compound	space group	functional	mean Bader charge (Fr) [e]	mean Bader charge (Cr) [e]	mean Bader charge (V) [e]	mean Bader charge (F) [e]
CrF$_{6}$FrV	Imma, #74	r2SCAN+U	0.96	2.03	1.69	-0.78